Computed values

Compound, Theory, Result
InGaAs2(110) with a LaSi overlayer, r2SCAN, interface energy -0.54 J/m²
InAs1−xPx (x = 0.375)/InxAl1−xP (x = 0.625) heterojunction (substrate: In0.875Ga0.125P(001)), HSE06 + SOC, electron barrier from the first layer into the second 0.803 eV; hole barrier from the first layer into the second 0.548 eV; calculated first layer's gap 0.704 eV; calculated second layer's gap 2.055 eV